Simulation summary

c-BN, rhenium at the boron position (Re_B) by DD-RSH-CAM (remark: this charge state isn't settled) -> nearest-neighbour Re–N distance, charge state -1 1.83 angstrom, displacement of Re from the lattice site in charge state -1 0.18 angstrom